{"formula": "Al-doped Σ9 (221)[1-10] symmetric tilt grain boundary of fcc Cu", "case": "on a Cu site at a distance of 1.6 Å from the grain boundary plane, 1 solute atom per 0.77 nm² of boundary", "xc": "r2SCAN", "remark": "this method missed its lab check", "energy of the segregated solute minus that of the solute on a substitutional site in bulk Cu [eV]": -0.02}